Calculations on vanadium incorporated on the titanium sublattice in RuTi2 in I4/mmm, tetragonal (1 of 18 replaced) with r²SCAN yield a density of states N(E) averaged over approximately E_F ± 0.4 eV of 0.901 states/eV per atom.
With optPBE-vdW, we obtain for tantalum incorporated on the zirconium sublattice (Ta_Zr) (next to 6 P) in Zr4P3S in R-3m, rhombohedral (1 of 16 replaced) (remark: doubtful: the cells may differ in a second way, such as a distortion that only some of them made, so their differences needn't come from the stated change) a density of states N(E) averaged over approximately E_F ± 0.4 eV of 0.457 states/eV per atom.
Calculations on a neutral tantalum-site vacancy (V_Ta) (next to 7 Al, 5 Ni and 2 Ta) in Al6Ni3NbTa2 in Cm, monoclinic (36-atom supercell) with PBEsol yield a density of states N(E) averaged over approximately E_F ± 0.4 eV of 0.649 states/eV per atom.
Calculations on PdCoSr2N in P4/mmm, tetragonal with r²SCAN yield a density of states N(E) averaged over approximately E_F ± 0.4 eV of 0.423 states/eV per atom.
Calculations on tellurium incorporated on the selenium sublattice (Te_Se) (next to 3 Y) in Y2La3Se6 in C2/m, monoclinic (1 of 18 replaced) with r²SCAN+D3(BJ) yield a density of states N(E) averaged over approximately E_F ± 0.4 eV of 0.333 states/eV per atom.
Calculations on a neutral Y vacancy in Mg2YAu in F-43m (32-atom cell) with r²SCAN yield a density of states N(E) averaged over approximately E_F ± 0.4 eV of 0.555 states/eV per atom.
Calculations on NbAu2 in P6/mmm with HSEsol yield a density of states N(E) averaged over approximately E_F ± 0.4 eV of 0.244 states/eV per atom.
With r²SCAN+SOC, we obtain for a neutral calcium-site vacancy (V_Ca) in Pd6YCa in P4/mmm, tetragonal (32-atom supercell) a density of states N(E) averaged over approximately E_F ± 0.4 eV of 0.719 states/eV per atom.